First-principles data

Q: What does r2SCAN give for PtCu₂Sn₄ (R3̄m)?
A: The ρλ product along the least favorable axis is 13.1 ×10⁻¹⁶ Ω m².

Q: What does r2SCAN give for Sc6Co2Sn (Immm)?
A: The ρλ product along the least favorable axis is 66.0 ×10⁻¹⁶ Ω m² and the transport spin polarization is 1 %.

Q: What does r2SCAN give for Rh₂In₂Sn (P4/mbm)?
A: The ρλ product along the least favorable axis is 15.4 ×10⁻¹⁶ Ω m².

Task: estimate the r2SCAN+rVV10 result for Sn₂Se₂S (Immm).
Answer: ρλ product along the least favorable axis 34.6 ×10⁻¹⁶ Ω m²

Task: estimate the r2SCAN result for Hf₂Mn₂In (Cmmm).
Answer: ρλ product along the least favorable axis 53.3 ×10⁻¹⁶ Ω m²

Q: What does r2SCAN give for covellite CuS?
A: The ρλ product along the least favorable axis is 113 ×10⁻¹⁶ Ω m².

Task: estimate the r2SCAN result for La2Pd5Sn3 (Ibam).
Answer: ρλ product along the least favorable axis 29.3 ×10⁻¹⁶ Ω m²

Q: What does r2SCAN give for MoFeP₂ (P6₃/mmc)?
A: The ρλ product along the least favorable axis is 50.6 ×10⁻¹⁶ Ω m².